crystal, symmetry, case, theory, remark, result
α-cristobalite SiO2(101) with 4.9 single silanols per nm², -, "Xe atom (in FXe; bonded to F, and to O of the surface) of reacted XeF2 (split into FHOXe (with OH from the slab, with no bond to the surface) and F (on Si)), coverage 0.61 per nm²", r²SCAN ΔSCF on r²SCAN+rVV10 geometries, "its lab check passed, but had no case like this; other products may be lower; less sure, as electrons probably drifted into a level that the hole pulls down", "core-level Xe 3d5/2 binding energy (from the vacuum level of the adsorbate-free surface, calibrated to one measured line) 678.09 eV"
gas-phase oxygen transfer Rh(acac) + N2O → RhO(acac) + N2, -, acac: acetylacetonate, transition-state theory with Eckart tunneling on PBE0-D3(BJ)//ωB97X-D3(BJ), the same calculation in ωB97M-V missed its lab check on rates; a ground state's spin is unsure, "log10 of the rate constant in cm³ molecule⁻¹ s⁻¹ (100 °C, high-pressure limit) -18.0; log10 of the rate constant in cm³ molecule⁻¹ s⁻¹ (200 °C, high-pressure limit) -17.1; log10 of the rate constant in cm³ molecule⁻¹ s⁻¹ (300 °C, high-pressure limit) -16.6; log10 of the rate constant in cm³ molecule⁻¹ s⁻¹ (400 °C, high-pressure limit) -16.1"
"loss of one H atom from adsorbed CH3C(CH2)CH3 to the Rh(111) surface, leaving CH3C(CH)CH3* and H*", -, -, optB88-vdW//rev-vdW-DF2, the same calculation in rev-vdW-DF2 missed its lab check, activation barrier from the adsorbed reactant 0.48 eV; energy of the transition state relative to the gas-phase reactant -0.74 eV
a-InGaZnO4 at a low density of 5.24 g/cm³, -, "H atom (neighbours Zn at 1.63 Å (which has 2 O), Zn at 1.71 Å (3 O); nearest O at 2.58 and 3.10 Å; H at 2.24 Å) at an O vacancy holding two H (charge 0; as two H on metals; the missing O was bonded to 2 Ga and 1 Zn; nearest metals Zn at 1.7 Å, Ga at 2.0 Å, Ga at 2.7 Å, Zn at 2.8 Å and Zn at 3.5 Å)", LAK on r²SCAN geometries, "such values missed their lab check, which had only other elements; a learned potential made the glass; includes a lasting rearrangement of the glass", quadrupole coupling C_Q of ²H 0.059 MHz; field-gradient asymmetry η 0.48
gas-phase dissociative ionization e⁻ + MgCp(NHMe) → Mg(NHMe)⁺ + Cp + 2 e⁻, -, -, ωB97M-V//ωB97X-D3(BJ), not checked against measurements, thermochemical threshold energy at 0 K 10.54 eV
RuAl, No. 221, "S randomly substituted for Al, concentration 12% on the aluminum sublattice, 6.1 per 100 sites overall", LDA on PBEsol geometries, -, density of states at the Fermi level 0.64 states/(eV atom)
pristine Ru(0001), -, "C atom (in CH3O2S; bonded to 3 H and S) of reacted MeSO3H (split into CH3O2S (on Ru) and OH (on Ru)), 0.99 nm⁻² coverage", r²SCAN ΔSCF on r²SCAN+rVV10 geometries, "its lab check passed, but had no case like this; other products may be lower", "core-level C 1s binding energy (from the Fermi level, calibrated to one measured line) 285.18 eV"
amorphous In-Ga-Zn oxide (In:Ga:Zn = 10:1:1), -, "Ga atom (bonded to 4 O at 1.83 to 1.88 Å), defect-free, quenched sample 4", HSE06 on r²SCAN geometries, such values missed their lab check; a learned potential made the glass, quadrupole coupling C_Q of ⁷¹Ga -10.1 MHz
a-InGaZnO (In:Ga:Zn = 1:1:4), -, "Ga atom (bonded to 4 O; 3.97 Å from the defect) (the lower in coupling of 2 such) at an O vacancy holding one H (charge -1; as H on metal; the missing O was bonded to 4 Zn; nearest metals Zn at 1.5 Å, Zn at 1.7 Å, In at 2.1 Å, Zn at 2.7 Å and Zn at 3.3 Å)", LAK on r²SCAN geometries, "such values missed their lab check; a learned potential made the glass; it may ionize in a larger cell; metals trap two of the electrons, and in HSE06 such forms are almost never as stable as charge +1", quadrupole coupling C_Q of ⁷¹Ga 8.9 MHz
fluorinated hexagonal wurtzite (P6_3mc) ZnO(10-10) with 11.9 F/nm², -, "ligand transfer F* + NbCl5 → Cl* + NbFCl4, which hands Cl to a top Zn atom (originally bonded to 4 F and 1 O), surface unit cell of 1.34 nm²", RPBE//r²SCAN+rVV10, "r2SCAN+rVV10 missed its lab check on barriers; a higher saddle may lie on the way; a lower path may exist; much of the barrier may be the way back from a partly reacted state; the surface is metastable, as it has a lower form", "transition-state energy (relative to the separated reactants) 0.06 eV; reverse barrier (from the adsorbed products) 0.11 eV; overall barrier (largest rise from any state to a later one, desorption included) 0.10 eV"
monoclinic HfO2, -, "Mo_{i}, charge +2, spin 1, about Ci symmetry, nucleus: O with 1 Mo at 2.08 Å and 3 Hf at 2.10 to 2.22 Å, 2.08 Å from the atom with the most spin, mean of 2 alike", hybrid DFT (HSE06), the ground state is unsure, principal ¹⁷O hyperfine value (smallest in size) 1.03 MHz; principal ¹⁷O hyperfine value (middle in size) 3.93 MHz; principal ¹⁷O hyperfine value (largest in size) -7.98 MHz; core-polarization part of the isotropic ¹⁷O hyperfine coupling 2.35 MHz
4H-SiC, No. 186, "Va_{C}–Cl_{C} complex, both defect sites at hexagonal (h) C positions, net magnetization 1 μB in charge state 0 and 0 μB in charge state -1", DD-r²SCAN, such values missed their lab check, emission width at 0 K (hole capture at charge -1) 0.50 eV
gas-phase bond fission of TeCl2 yielding TeCl + Cl, -, -, CCSD(T)//ωB97X-D3(BJ), not checked against measurements, bond dissociation energy at 0 K 2.50 eV
bare Ni(111), -, "ordered monolayer of the thiol C2H6S (R-SH → RS* + ½ H2, R = ethyl), 3.85 molecules per nm², 1 per cell", r²SCAN+rVV10 on rev-vdW-DF2 geometries, not checked against measurements, "reaction energy per molecule (from the uncoated surface and the gas, negative if favourable) -1.91 eV; work function of the uncoated surface 5.01 eV"
formation of [Pt(OH)4]²⁻(aq) and H⁺(aq) from [Pt(OH)3(H2O)]⁻(aq), -, -, DLPNO-CCSD(T)/CBS//B3LYP-D4 plus ωB97M-V/SMD solvation with no outer waters and a literature proton hydration energy, the same calculation in ωB97M-V/SMD missed its lab check; the method's mean absolute error on like measurements is 4.4 log units, pKa at 25 °C 13.0
polar dissociation of an isolated PdOBr molecule to PdO⁺ and Br⁻ by electron impact, -, -, ωB97M-V//ωB97X-D3(BJ), not checked against measurements, thermochemical threshold energy at 0 K 7.93 eV
Cr_W+V_S defect complex in free-standing 2H-WS2 single layer, -, -, hybrid DFT (HSE06), a hybrid suits the metal reservoir poorly; not checked against measurements, "formation energy when neutral (from bcc Cr, bcc W and α-S) 4.29 eV"
Si0.5Ge0.5(100)-(2×1):H (one H per dimer atom), -, "etch step (*GeH)(*Si)2SiH + H2O(g) → (*GeH)(*Si)SiH(OH) + *SiH (H2O breaking the Si-Si back bond), target Si bound before the step to H at 1.49 Å, Ge at 2.46 Å and two Si neighbours at 2.35 and 2.36 Å, 2.36 Å bond severed, in-plane cell area 1.22 nm²", HSE06-D3(BJ)//r²SCAN+rVV10, not checked against measurements; one random arrangement of the alloy, "adsorption energy before reaction (negative if bound) -0.22 eV; reaction energy (from the separated reactants to the product) -0.03 eV; reaction energy (from the separated reactants to the product, at the best site found) -0.08 eV"
gaseous AuCl(vtms), -, vtms: vinyltrimethylsilane, PBE0-D3(BJ), -, Au-Cl distance (centre to ligand) 2.240 Å; shortest Au-C distance (centre to ligand) 2.145 Å; longest Au-C distance (centre to ligand) 2.154 Å; intrinsic atomic orbital charge on the central Au 0.58 e; Bader charge on the central Au 0.34 e
substitutional Au on the Ta site in amorphous TaN, -, averaged over the different sites, PBEsol on r²SCAN geometries, not checked against measurements; a learned potential made the glass, substitution energy (against bulk Au and bulk Ta) 3.26 eV
gaseous NEtMe, -, name: ethylmethylaminyl radical, binary-encounter-Bethe (BEB) theory on Hartree-Fock orbitals with an ωB97M-V threshold, -, peak total electron-impact ionization cross section 9.95 Å²
Bi9I2, No. 11, "r2SCAN cell and atomic positions, with c > a > b", DFT (r2SCAN), "without dispersion, so weakly bound layers or chains may lie too far apart", "product ρλ of resistivity and mean free path (constant mean free path, from the conductivity's mean over directions) 61.9 ×10⁻¹⁶ Ω m²"
amorphous SiOCN with 11% H (modelled as Si40O40N18C10H14), -, "reaction Si-O + H2 → Si-H + H-O of one molecule with one Si-O bond, at one 1.63 Å bond picked as typical, with the attacked Si bonded to 2 O, 1 N and 1 C, and the leaving O to 2 Si at an angle of 126° to the bond", rev-vdW-DF2 on r²SCAN+rVV10 geometries, the same calculation in r2SCAN+rVV10 missed its lab check on reaction energies; the glass is a bond-switching model; the attacked bond doesn't fully break, "reaction energy (from the free gas and the empty glass, negative if favourable) 2.04 eV"
Zn(C2H5)(dmap) adsorbed on Cu(111), -, dmap: 1-dimethylamino-2-propoxide, rev-vdW-DF2, this method missed its lab check on binding energies, harmonic free energy of adsorption at 10 Pa (200 °C) -0.13 eV; harmonic free energy of adsorption at 10 Pa (300 °C) 0.15 eV; harmonic free energy of adsorption at 10 Pa (400 °C) 0.43 eV
"dissociative electron ionisation of an isolated NH2OH molecule giving neutral HONH, H⁺ and 2 outgoing electrons", -, parent molecule: hydroxylamine, B2GP-PLYP-D3(BJ)//ωB97X-D3(BJ), this method's mean absolute error is over its lab check's limit, thermochemical threshold energy at 0 K 17.06 eV
gas-phase reaction CH3CH(CH3)OH → CH3CHOH + CH3, -, -, CCSD(T)//PBE0-D3(BJ), not checked against measurements, reaction enthalpy at 298 K 360.8 kJ/mol
CH3NCH on the Sc/Si-terminated ScSi(010) surface (c < a < b setting), -, -, rev-vdW-DF2, this method missed its lab check, "formation energy (against CH4(g), NH3(g) and H2(g)) 1.79 eV"
Ga-Zn-O in the amorphous phase (Ga:Zn at. ratio 1:1), -, "Zn atom (neighbours O at 1.94, 1.95 and 2.03 Å; H at 1.61 Å; nearest metal Ga at 3.05 Å; 1.61 Å from the defect) at an O vacancy holding one H (charge +1; as H on metal; the missing O was bonded to 2 Ga and 1 Zn; nearest metals Zn at 1.9 Å, Ga at 2.1 Å, Ga at 2.2 Å, Ga at 3.2 Å and Zn at 3.2 Å)", LAK on r²SCAN geometries, such values missed their lab check; a learned potential made the glass, quadrupole coupling C_Q of ⁶⁷Zn -17.6 MHz; field-gradient asymmetry η 0.82
2H-MoSe2, -, P_{i}, DD-RSH-CAM, a lower state may be missing; this method missed its lab check on levels, zero phonon line (electron capture at charge 0) 1.01 eV; relaxation energy (electron capture at charge 0) 0.09 eV; mean phonon energy (electron capture at charge 0) 29 meV; lower bound on the Huang Rhys factor (electron capture at charge 0) 3.0; classical barrier to nonradiative capture (electron capture at charge 0) 2.51 eV; emission peak if radiative (electron capture at charge 0) 0.93 eV
Cu2O(100) with 5.6 bridging OH per nm² (a model of copper's native oxide), -, "reaction C3H9OSi* + H2 → C3H10OSi + H* at a full inhibitor layer of (dimethylamino)trimethylsilane (bound by SiMe3(NMe2) + H* → SiC3H9* + C2H7N; 2.8 per nm²), 1.43 nm² cell, gas at 10 Pa", transition-state theory on optB88-vdW//r²SCAN+rVV10, r2SCAN+rVV10 missed its lab check on layers' densities and losses; a higher saddle may lie on the way, "log10 of the net rate per site in s⁻¹, ignoring competing reactions (150 °C) -8.2; log10 of the net rate per site in s⁻¹, ignoring competing reactions (250 °C) -6.0; log10 of the net rate per site in s⁻¹, ignoring competing reactions (350 °C) -4.6; log10 of the net rate per site in s⁻¹, ignoring competing reactions (450 °C) -3.5"
interstitial H near the a-HfO2/a-Al2O3 interface, -, "site in a-HfO2 at 2.3 Å from interface no. 2, bound to 1 O in the +1 state and to 2 Hf in the -1 state", DFT (r2SCAN), "one site in one model; the H stays a proton, with its electrons on the stack's own atoms; its depth differs with its charge; the same calculation in HSE06 missed its lab check", effective correlation energy U (charge 0) -2.51 eV
"HBr adsorbed on bare θ-TaN(0001), ending in Ta", -, "coverage 1.12 per nm², reacted: split into Br (on Ta) and H (on Ta), 1 Br-H bond opened", vdW-DF2, "the same calculation in r2SCAN+rVV10 missed its lab check; the surface is metastable, as it has a lower form; other products may be lower", reactive adsorption energy from the gas (negative if exothermic) -3.69 eV